Simulation summary

bixbyite yttrium oxide, Al incorporated on the Y sublattice neighboring F incorporated on the O sublattice, lowest formation energy configuration for each q; hybrid DFT (HSE06) (remark: not checked against measurements); lowest principal value of the elastic dipole (positive if it expands the crystal) (charge +1, Fermi level at the valence band top): -13.2 eV; middle principal value of the elastic dipole (positive if it expands the crystal) (charge +1, Fermi level at the valence band top): -12.8 eV; highest principal value of the elastic dipole (positive if it expands the crystal) (charge +1, Fermi level at the valence band top): -9.5 eV
HfSiO4 (space group I41/amd), P on Si's site next to Ti on Hf's site, in its lowest form at each charge; DD-r2SCAN (remark: the supercell may bias an open shell's anisotropy; not checked against measurements); lowest principal value of the elastic dipole (positive if it expands the crystal) (charge 0): -7.5 eV; middle principal value of the elastic dipole (positive if it expands the crystal) (charge 0): -4.5 eV; highest principal value of the elastic dipole (positive if it expands the crystal) (charge 0): -4.3 eV
cubic BN (boron nitride) (space group F-43m), C incorporated on the N sublattice neighboring C incorporated on the N sublattice, lowest formation energy configuration for each q; hybrid DFT (HSE06) (remark: not checked against measurements); lowest principal value of the elastic dipole (positive if it expands the crystal) (charge +1, Fermi level at the valence band top): 0.3 eV; middle principal value of the elastic dipole (positive if it expands the crystal) (charge +1, Fermi level at the valence band top): 16.7 eV; highest principal value of the elastic dipole (positive if it expands the crystal) (charge +1, Fermi level at the valence band top): 17.3 eV
4H-silicon carbide (space group P63mc), Be incorporated on the Si sublattice neighboring P incorporated on the Si sublattice, lowest formation energy configuration for each q; hybrid DFT (HSE06) (remark: not checked against measurements); lowest principal value of the elastic dipole (positive if it expands the crystal) (charge 0): -6.3 eV; middle principal value of the elastic dipole (positive if it expands the crystal) (charge 0): -3.8 eV; highest principal value of the elastic dipole (positive if it expands the crystal) (charge 0): -2.9 eV
θ-alumina (space group C2/m), Zr interstitial defect, minimum-energy geometry along the jump path; DFT-PBEsol (remark: a rival form or path lies close; not checked against measurements); lowest principal value of the elastic dipole (positive if it expands the crystal) (charge +2, Fermi level at the valence band top): 23.4 eV; middle principal value of the elastic dipole (positive if it expands the crystal) (charge +2, Fermi level at the valence band top): 29.7 eV; highest principal value of the elastic dipole (positive if it expands the crystal) (charge +2, Fermi level at the valence band top): 33.8 eV
β-Ga2O3 (space group C2/m), Cl on O's site next to Fe on Ga's site, in its lowest form at each charge; hybrid DFT (HSE06) (remark: the supercell may bias an open shell's anisotropy; not checked against measurements); lowest principal value of the elastic dipole (positive if it expands the crystal) (charge +1, Fermi level at the valence band top): 10.3 eV; middle principal value of the elastic dipole (positive if it expands the crystal) (charge +1, Fermi level at the valence band top): 12.6 eV; highest principal value of the elastic dipole (positive if it expands the crystal) (charge +1, Fermi level at the valence band top): 16.7 eV
monoclinic zirconia, Ca incorporated on the Zr sublattice neighboring N incorporated on the O sublattice, lowest formation energy configuration for each q; hybrid DFT (HSE06) (remark: the supercell may bias an open shell's anisotropy; not checked against measurements); lowest principal value of the elastic dipole (positive if it expands the crystal) (charge +2, Fermi level at the valence band top): 6.8 eV; middle principal value of the elastic dipole (positive if it expands the crystal) (charge +2, Fermi level at the valence band top): 16.1 eV; highest principal value of the elastic dipole (positive if it expands the crystal) (charge +2, Fermi level at the valence band top): 21.6 eV
rutile germanium dioxide, Ta incorporated on the Ge sublattice, lowest formation energy configuration for each q; DD-r2SCAN (remark: the supercell may bias an open shell's anisotropy; not checked against measurements); lowest principal value of the elastic dipole (positive if it expands the crystal) (charge 0): 8.1 eV; middle principal value of the elastic dipole (positive if it expands the crystal) (charge 0): 16.3 eV; highest principal value of the elastic dipole (positive if it expands the crystal) (charge 0): 23.8 eV
wurtzite beryllium oxide (space group P63mc), F incorporated on the O sublattice neighboring the Be vacancy, lowest formation energy configuration for each q; DFT (r2SCAN) (remark: the spin is unsure; not checked against measurements); lowest principal value of the elastic dipole (positive if it expands the crystal) (charge +1, Fermi level at the valence band top): -0.3 eV; middle principal value of the elastic dipole (positive if it expands the crystal) (charge +1, Fermi level at the valence band top): 3.5 eV; highest principal value of the elastic dipole (positive if it expands the crystal) (charge +1, Fermi level at the valence band top): 7.2 eV
hexagonal lanthanum oxide (space group P-3m1), Hf incorporated on the La sublattice neighboring an O interstitial, lowest formation energy configuration for each q; DFT (r2SCAN) (remark: not checked against measurements); lowest principal value of the elastic dipole (positive if it expands the crystal) (charge -1, Fermi level at the valence band top): 1.4 eV; middle principal value of the elastic dipole (positive if it expands the crystal) (charge -1, Fermi level at the valence band top): 1.4 eV; highest principal value of the elastic dipole (positive if it expands the crystal) (charge -1, Fermi level at the valence band top): 7.0 eV
Si (silicon), substitutional Au dopant neighboring a Mn interstitial defect, lowest formation energy configuration for each q; hybrid DFT (HSE06); lowest principal value of the elastic dipole (positive if it expands the crystal) (charge +1, Fermi level at the valence band top): 4.3 eV; middle principal value of the elastic dipole (positive if it expands the crystal) (charge +1, Fermi level at the valence band top): 4.3 eV; highest principal value of the elastic dipole (positive if it expands the crystal) (charge +1, Fermi level at the valence band top): 13.9 eV
Ge (germanium), substitutional Fe dopant, lowest formation energy configuration for each q; DFT (r2SCAN); lowest principal value of the elastic dipole (positive if it expands the crystal) (charge -2, Fermi level at the valence band top): 0.2 eV; middle principal value of the elastic dipole (positive if it expands the crystal) (charge -2, Fermi level at the valence band top): 0.2 eV; highest principal value of the elastic dipole (positive if it expands the crystal) (charge -2, Fermi level at the valence band top): 1.9 eV
rutile tin dioxide, Rh incorporated on the Sn sublattice, lowest formation energy configuration for each q; hybrid DFT (HSE06) (remark: the supercell may bias an open shell's anisotropy; not checked against measurements); lowest principal value of the elastic dipole (positive if it expands the crystal) (charge 0): -7.7 eV; middle principal value of the elastic dipole (positive if it expands the crystal) (charge 0): -6.0 eV; highest principal value of the elastic dipole (positive if it expands the crystal) (charge 0): -5.7 eV
AlN (aluminum nitride), S incorporated on the N sublattice neighboring the N vacancy, lowest formation energy configuration for each q; DD-r2SCAN (remark: not checked against measurements); lowest principal value of the elastic dipole (positive if it expands the crystal) (charge 0): 12.9 eV; middle principal value of the elastic dipole (positive if it expands the crystal) (charge 0): 13.7 eV; highest principal value of the elastic dipole (positive if it expands the crystal) (charge 0): 27.6 eV
α-quartz silica (space group P3221), S incorporated on the O sublattice neighboring a F interstitial defect, lowest formation energy configuration for each q; DD-r2SCAN (remark: not checked against measurements); lowest principal value of the elastic dipole (positive if it expands the crystal) (charge +1, Fermi level at the valence band top): 2.0 eV; middle principal value of the elastic dipole (positive if it expands the crystal) (charge +1, Fermi level at the valence band top): 4.4 eV; highest principal value of the elastic dipole (positive if it expands the crystal) (charge +1, Fermi level at the valence band top): 10.4 eV
HfZrO4 (space group Pc), F on O's site next to Ti on Hf's site, an ordered alloy, in its lowest form at each charge; hybrid DFT (HSE06) (remark: the supercell may bias an open shell's anisotropy; not checked against measurements); lowest principal value of the elastic dipole (positive if it expands the crystal) (charge 0): -3.7 eV; middle principal value of the elastic dipole (positive if it expands the crystal) (charge 0): -1.1 eV; highest principal value of the elastic dipole (positive if it expands the crystal) (charge 0): 0.5 eV